Computed values

Crystal	Symmetry	System	Functional	Remark	Result
NbW2Mo3Co7	R3m	-2.4% biaxial strain in the (0001) plane	DFT (r2SCAN)	-	atomic volume 13 Å^3/atom
ZrLu3As4	Cmmm, #65	-	PET-OMat-S (machine-learned potential)	without LO-TO splitting	maximum zone-center phonon frequency (no LO-TO splitting) 202 cm⁻¹
Nb17O47	P2/m, #10	-	MACE-MPA-0 (machine-learned potential)	-	atomic volume 15 Å^3/atom
GaSc2YN4	Cm, #8	-	DD-r2SCANH	-	calculated band gap 1.7 eV
C7H4Cl2Se	P21/m	-	r2SCAN+D3(BJ)-ATM	-	hole effective mass (harmonic mean over directions) 5.496 m_0
La2CaSiO6	R-3, #148	-	DFT (r2SCAN)	-	compression modulus 158 GPa
Ni3CoGe2	P4mm, #99	(001) in-plane biaxial strain of +2.4%	DFT-PBEsol	-	near-Fermi-level density of states (DOS, window half-width ≈ 0.2 eV) 0.733 states/eV per atom; energy difference ΔE with respect to the unstrained lattice 10.31 meV per atom; half-trace of the in-plane stress tensor (compression negative) 5.626 GPa
CdZnCsBO3Cl2	R3, #146	under 0.5 GPa	DFT (r2SCAN)	-	atomic volume 25 Å^3/atom